{"formula": "surface reaction CH3OH* → CH3O* + H* over Ru(10-15) in the presence of 1.8 adsorbed acac groups per nm²", "case": "1.69 nm² cell, acac: acetylacetonate", "xc": "rev-vdW-DF2", "remark": "this method missed its lab check on clean surfaces' barriers; the barrier may be too high, as the path starts above the reactants' lowest state; any barrier to entering the layer is left out", "apparent activation barrier, referenced to the gas-phase reactant [eV]": -0.25}
{"formula": "the reaction H2O2* → OOH* + H* on Ir(111) precovered with 1.9 (Cp) per nm²", "case": "1.61 nm² cell", "xc": "r2SCAN+rVV10//rev-vdW-DF2", "remark": "the same calculation in rev-vdW-DF2 missed its lab check on clean surfaces' barriers; the layer has a lower arrangement that the search missed; any barrier to entering the layer is left out", "apparent activation barrier, referenced to the gas-phase reactant [eV]": -0.40}